First-principles data

## amorphous phase of GeSe2, one CO2 molecule, static geometry at the minimum-energy site of one simulation cell, centre 2.96 Å from the closest atom of the guest-free glass, closest contact O···Se = 3.05 Å
r²SCAN+rVV10 results
remark: a learned potential made the glass
7th highest harmonic vibrational wavenumber of the guest in the rigid glass: 60 cm-1
8th highest harmonic vibrational wavenumber of the guest in the rigid glass: 60 cm-1
9th highest harmonic vibrational wavenumber of the guest in the rigid glass: 40 cm-1

## amorphous phase of GeO2, one HF molecule, at one cell's bottleneck, in a ring of 9 Ge and 9 O atoms, centred 2.43 Å from the nearest atom of the undisturbed glass, closest contact H to O 1.75 Å, at the transition state
r²SCAN+rVV10 results
remark: a learned potential made the glass
guest harm. vib. freq. (highest, glass fixed): 3660 cm-1
2nd largest harmonic wavenumber of the guest species with the host immobilized: 630 cm-1
3rd highest harmonic vibrational wavenumber of the guest in the rigid glass: 560 cm-1
4th highest harmonic vibrational wavenumber of the guest in the rigid glass: 200 cm-1
5th highest harmonic vibrational wavenumber of the guest in the rigid glass: 190 cm-1